Computed values

| compound | case | theory | remark | Zn 2p3/2 CLS relative to the substrate component [eV] |
|---|---|---|---|---|
| hydroxylated wurtzite ZnO(0001) (5.6 bridging OH/nm²) | surface Zn atom (bonded to 3 O, and to Cl of the adsorbate; 1.3 Å below the adsorbate-free surface's top heavy atom; one of 2 alike) beside reacted TaCl5 (split into Cl4Ta (on O and Zn) and Cl (on Zn)), surface coverage 0.92 nm⁻² | HSE06 ΔSCF on r2SCAN+rVV10 geometries | its lab check passed, but had no case like this; the slab has an unscreened polarization field; the slab's own field lowers the top's lines by roughly 0.2 eV against the substrate's; other products may be lower | 0.31 |